First-principles data

[GGA-PBEsol] MoNi8 (space group I4/mmm, tetragonal): bulk modulus = 243 GPa